DFT results

Compound & Case & Functional & Remark & Result \\
\hline
clean Cu(111) surface & reaction Ru(EtCp)(dmpd) → C14H19Ru* + H* (by C-H scission; Ru(EtCp)(dmpd) = (2,4-dimethylpentadienyl)(ethylcyclopentadienyl)ruthenium) at a full inhibitor layer of acetylacetone (enol) (bound by Hacac → C5H7O2* + ½ H2; 2.7 per nm²), 1.48 nm² cell & optB88-vdW//r2SCAN+rVV10 & not checked against measurements; the inhibitors move aside, over an unknown barrier & adsorbed-product state energy with respect to the isolated reactants 0.78 eV \\
adsorbate-free amorphous HfO2 & reaction Hf(NMe2)4 → Hf(NMe2)3* + NMe2* (Hf(NMe2)4 = tetrakis(dimethylamido)hafnium) at a full inhibitor layer of aniline (bound by aniline → C6H6N* + H*; 1.7 per nm²), less one molecule per cell,, 1.19 nm² cell & r2SCAN+rVV10 & not checked against measurements; one patch of a glass that a learned potential made; other bonds change too; the reference layer relaxed to a lower form & adsorbed-product state energy with respect to the isolated reactants -4.06 eV \\
clean TiN(100) surface & H2O adsorbed on a full inhibitor layer of butanal (bound by butanal → C4H7O* + ½ H2; 5.6 per nm²), 1.78 nm² cell & transition-state theory on rev-vdW-DF2//r2SCAN+rVV10 & r2SCAN+rVV10 missed its lab check on layers' densities and losses; includes a rearrangement of the surface & Arrhenius activation energy for molecular desorption (250 °C) 0.91 eV; log10 of the molecular desorption rate constant in s⁻¹ at 150 °C 6.2; log10 of the molecular desorption rate constant in s⁻¹ at 250 °C 8.3; log10 of the molecular desorption rate constant in s⁻¹ at 350 °C 9.6; log10 of the molecular desorption rate constant in s⁻¹ at 450 °C 10.6 \\
clean W(110) surface & reaction SiH3(NiPr2) → SiH2(NiPr2)* + H* (SiH3(NiPr2) = (diisopropylamino)silane) at a full inhibitor layer of butanethiol (bound by BuSH → C4H9S* + ½ H2; 6.1 per nm²), less one molecule per cell,, 1.48 nm² cell & optB88-vdW//r2SCAN+rVV10 & not checked against measurements; the reference layer relaxed to a lower form; the top may be a constrained point on the way into the layer & ETS relative to the separated reactants 0.43 eV \\
clean Ru(0001) surface & bis(acetylacetonato)dicarbonylruthenium adsorbed on a full inhibitor layer of acetylacetone (enol) (bound by Hacac → C5H7O2* + ½ H2; 2.5 per nm²), 1.57 nm² cell & r2SCAN+rVV10 & not checked against measurements; the adsorbed precursor has a lower state, perhaps behind a barrier; the inhibitors move aside, over an unknown barrier & adsorption energy for molecular (undissociated) adsorption, negative if favorable -1.19 eV \\
a-Al2O3 with 7.2 F/nm² & tetrakis(tert-butoxo)hafnium adsorbed, 2.22 nm² cell, gas at 10 Pa & transition-state theory on HSE06-D3(BJ)//r2SCAN+rVV10 & not checked against measurements; includes a rearrangement of the surface; one patch of a glass that a learned potential made; the slab has a lower form & common logarithm of the fraction of sites occupied by the intact molecule at equilibrium at 250 °C, disregarding reactions 0.0 \\
methylated amorphous SiO2 (a model of SiOCH), with 2.8 Si-CH3 and 1.4 OH per nm² & Si(NCO)4 adsorbed on a full inhibitor layer of (dimethylamino)trimethylsilane (bound by SiMe3(NMe2) + H* → SiC3H9* + C2H7N; 0.7 per nm²), 1.45 nm² cell & r2SCAN+rVV10 & one patch of a glass that a learned potential made; the slab may have a lower form & closest approach of the molecule's C to any surface O atom 2.86 Å; Si height of the precursor above the pristine layer's top heavy atom -0.6 Å; Bader charge of the adsorbate -0.03 e \\
clean Mo(110) surface & MoO2Cl2 adsorbed on a full inhibitor layer of CF3C2H4SH (bound by CF3C2H4SH → C3H4SF3* + ½ H2; 5.9 per nm²), 1.54 nm² cell, gas at 10 Pa & transition-state theory on r2SCAN+rVV10 & not checked against measurements; it binds more strongly between the inhibitors; with estimated vibrations & common logarithm of the fraction of sites occupied by the intact molecule at equilibrium at 400 °C, disregarding reactions -10.9 \\
a-Si3N4 with an areal density of 4.3 per nm² for NH2 and 4.3 per nm² for NH & reaction N-H* + Ru(EtCp)2 → N-Ru(EtCp)* + EtCpH (Ru(EtCp)2 = bis(ethylcyclopentadienyl)ruthenium) at a full inhibitor layer of pinacolborane (bound by HBpin + H* → BC6H12O2* + H2; 1.7 per nm²), less one molecule per cell,, 1.16 nm² cell, gas at 10 Pa & transition-state theory on r2SCAN+rVV10 & not checked against measurements; its edge-sharing tetrahedra may be unusually reactive; one patch of a glass that a learned potential made; the slab has a lower form; with estimated vibrations & 250 °C desorption rate constant of the gaseous product, as log10(k/s⁻¹) 8.9; log10 of the reactive uptake coefficient at 250 °C -19.8 \\
wz-CoO(0001) with 5.7 bridging OH nm⁻², as a model of the native oxide on cobalt & tricarbonyl(trimethylenemethane)ruthenium adsorbed on a full inhibitor layer of butylphosphonic acid (bound by BuPO3H2 → PC4H10O3* + H*; 2.8 per nm²), 1.40 nm² cell & HSE06-D3(BJ)//r2SCAN+rVV10 & not checked against measurements & adsorption energy for molecular (undissociated) adsorption, negative if favorable -0.62 eV \\